* a free-standing (-111) film of 6 cation layers cut from monoclinic (P21/c) HfO2, bare, doped with 2 Lu for Hf and 1 O vacancy per 44 Å² cell, dopants in the second cation layer: r2SCAN on r2SCAN+rVV10 geometries (remark: not checked against measurements; includes a move of the O vacancy to the surface) solution energy of Lu taking up bixbyite Lu<sub>2</sub>O<sub>3</sub> and giving off monoclinic HfO<sub>2</sub> 0.255 eV per Lu, change in vacuum-level offset upon doping (face nearer the dopants minus far face) -0.81 eV
* vacuum-separated ZrO<sub>2</sub> (101) slab containing 6 cation planes and constructed from the tetragonal structure (space group P42/nmc), indexed with a = 3.6 Å, b = 3.6 Å, c = 5.2 Å, no adsorbates, Lu-doped in the second cation layer, 2 Lu on Zr sites and 1 O vacancy per 45 Å² cell: one-shot HSE06 on r2SCAN+rVV10 orbitals and geometries (remark: not checked against measurements) solution energy of Lu taking up bixbyite Lu<sub>2</sub>O<sub>3</sub> and giving off monoclinic ZrO<sub>2</sub> -0.513 eV per Lu